According to PBEsol, GaScO3 (space group R32) (on the lattice of GaAlO3) has a conduction-band effective mass of 1.10 m_e. At the PBEsol level, trigonal Mo2Nb3Ta (space group P-3m1, No. 164) (+2.25% [0001]/[1-100] shear strain) shows an electronic DOS in a window of about ±0.2 eV centered on the Fermi energy of 0.835 states/eV per atom, a strain energy Es of 1.680 meV atom⁻¹ and a τ of 1.506 GPa. According to HSE06, rhombohedral Zn4PbS5 (space group R3m, No. 160) has a computed energy gap of 1.44 eV. At the PBEsol level, HfMoN2 (space group P-6m2) shows an electronic DOS in a window of about ±0.2 eV centered on the Fermi energy of 0.277 states/eV per atom, a mean Fermi velocity ⟨vF⟩ of 2.505 10⁵ m/s, a shear modulus (VRH average) of 196.4 GPa, an E_VRH of 487.8 GPa, a second-order elastic constant C11 of 551.9 GPa and a second-order elastic constant C12 of 184.3 GPa. At the PBE+U level, Gd3Pt2Ga9 (space group Immm) shows a largest local spin magnetic moment μ_spin of 6.930 Bohr magnetons. At the PBEsol level, FePtNi2 (space group Pmma) (-1.2% uniaxial strain along [100]) shows a cell length a of 5.172 Å, a b lattice parameter of 3.568 Å, a c of 5.160 Å, a calculated density of 12.85 g/cc, an avg. NN distance rNN of 2.466 Å and a shortest Fe nearest-neighbour distance of 2.393 Å. At the r²SCAN level, rhombohedral SnGeTe2 (space group R-3m, No. 166) ((0001) biaxial strain, ε = +0.8%) shows a strain energy Es of 0.902 meV atom⁻¹ and a mean in-plane normal stress in the tension-positive convention of 0.665 GPa. According to PET-OMAD-S (machine-learned potential), orthorhombic HgCdSeTe (space group Pmm2, No. 25) has a volume per atom of 31.4 Å³/atom. According to r²SCAN, Au3Cu3Bi2 (space group Amm2) has a volume per atom of 18.9 Å³/atom. According to MACE-MPA-0 (machine-learned potential), orthorhombic PtGe ((001) biaxial strain, ε = +0.8%) has a strain energy Es of 1.217 meV atom⁻¹ and a mean in-plane normal stress in the tension-positive convention of 1.439 GPa. At the PBEsol level, orthorhombic Co2FeMn (space group Imm2, No. 44) shows a d_max from Fe to its first coordination shell of 2.844 Å. According to revPBE, Al2ZnO4 spinel (+3% equibiaxial strain in (001), other strain components zero) has a computed lowest direct band-gap energy E_dir of 3.475 eV.